Relaxed structures from a DFT study of the reaction Si2H6* → SiH3SiH2* + H* on Si-terminated CoSi2(111) precovered with 9.9 Cl per nm²

They can include metastable forms and reference structures, such as a clean host or a free molecule. Learned potentials proposed many of the starting structures, and made any amorphous part.

A slab (Cl11Co36Si72), relaxed in rev-vdW-DF2 with the first 54 atoms held:
119
Lattice="11.3475 0 0 -5.6737 9.8272 0 0 0 30" pbc="T T F"
Si 0 2.184 6
Si 3.783 2.184 6
Si 7.565 2.184 6
Si -1.891 5.46 6
Si 1.891 5.46 6
Si 5.674 5.46 6
Si -3.782 8.735 6
Si 0 8.735 6
Si 3.783 8.735 6
Co 1.891 1.092 6.772
Co 5.674 1.092 6.772
Co 9.456 1.092 6.772
Co 0 4.368 6.772
Co 3.783 4.368 6.772
Co 7.565 4.368 6.772
Co -1.891 7.643 6.772
Co 1.891 7.643 6.772
Co 5.674 7.643 6.772
Si 0 0 7.544
Si 3.783 0 7.544
Si 7.565 0 7.544
Si -1.891 3.276 7.544
Si 1.891 3.276 7.544
Si 5.674 3.276 7.544
Si -3.783 6.552 7.544
Si 0 6.552 7.544
Si 3.783 6.552 7.544
Si 1.891 1.092 9.088
Si 5.674 1.092 9.088
Si 9.456 1.092 9.088
Si 0 4.368 9.088
Si 3.783 4.368 9.088
Si 7.565 4.368 9.088
Si -1.891 7.643 9.088
Si 1.891 7.643 9.088
Si 5.674 7.643 9.088
Co 0 0 9.861
Co 3.783 0 9.861
Co 7.565 0 9.861
Co -1.891 3.276 9.861
Co 1.891 3.276 9.861
Co 5.674 3.276 9.861
Co -3.783 6.552 9.861
Co 0 6.552 9.861
Co 3.783 6.552 9.861
Si 0 2.184 10.633
Si 3.783 2.184 10.633
Si 7.565 2.184 10.633
Si -1.891 5.46 10.633
Si 1.891 5.46 10.633
Si 5.674 5.46 10.633
Si -3.782 8.735 10.633
Si 0 8.735 10.633
Si 3.783 8.735 10.633
Si 5.718 3.247 12.164
Si -1.868 3.272 12.18
Si 1.888 3.288 12.175
Si -3.757 6.548 12.174
Si 0.036 6.532 12.189
Si 3.764 6.541 12.176
Si -1.873 9.798 12.182
Si 1.914 9.823 12.182
Si 5.665 9.825 12.19
Co 3.792 2.146 12.918
Co 7.605 2.175 12.938
Co -1.884 5.444 12.945
Co 5.706 5.452 12.91
Co -3.797 8.735 12.937
Co 0.039 8.739 12.945
Co 0.021 2.191 12.966
Co 3.774 8.704 12.971
Co 1.882 5.449 13.154
Si 3.844 4.329 13.499
Si -1.875 7.64 13.607
Si 1.902 1.091 13.714
Si 5.695 1.125 13.747
Si 9.472 1.079 13.72
Si 7.556 4.35 13.749
Si 5.679 7.622 13.703
Si -0.063 4.338 13.812
Si 1.881 7.665 13.814
Si 7.648 2.157 15.241
Si 3.749 2.254 15.224
Si -1.997 5.466 15.24
Si 5.659 5.455 15.204
Si -3.816 8.735 15.223
Si 3.735 8.719 15.244
Si 0.086 8.882 15.243
Si 0.021 2.185 15.254
Si 1.576 5.514 15.428
Co 3.568 4.497 15.679
Co -1.859 7.712 15.846
Co 1.928 1.134 16.044
Co 9.511 1.068 16.048
Co 5.68 7.62 16.029
Co 5.623 1.297 16.064
Co 7.439 4.357 16.075
Co -0.278 4.234 16.228
Co 1.869 7.802 16.246
Si 3.69 6.529 16.506
Si -1.86 9.821 16.476
Si 5.686 9.791 16.59
Si 1.866 3.35 16.722
Si 5.321 3.513 16.74
Si -3.687 6.643 16.734
Si -0.174 6.667 16.763
Si 2.546 9.758 17.424
Si 9.816 2.627 17.558
Cl 6.397 0.845 18.173
Cl 8.046 3.679 18.161
Cl 4.877 6.928 18.212
Cl 1.285 0.375 18.28
Cl -0.671 5.186 18.284
Cl 1.097 7.493 18.406
Cl 2.063 3.563 18.786
Cl 5.137 3.696 18.823
Cl -3.423 6.905 18.817
Cl 3.301 9.382 19.356
Cl -0.89 2.368 19.528
